DFT results

1. substitutional Ta on the Al sublattice at the (211) twin boundary in θ-CuAl<sub>2</sub>, one solute per 0.74 nm² of boundary area: GGA-PBEsol (remark: not checked against measurements) impurity segregation energy at the most favourable site with respect to a substitutional lattice site in bulk CuAl<sub>2</sub> (negative = exothermic) -0.63 eV
2. S substituting for Al at the coincidence interface of Al-terminated θ-CuAl2(001) with Ta-terminated WC-type TaN(0001), substituting for Al 1.1 Å from the interface plane, one solute atom per 1.08 nm², matched at 3:15 surface cells, rotated by 15°, TaN strained by 0.1% and -3.7%: r²SCAN (remark: not checked against measurements; an idealized interface, with no sites tried inside the TaN) E<sub>seg</sub> relative to a substitutional site in bulk CuAl<sub>2</sub> (negative if bound) -0.64 eV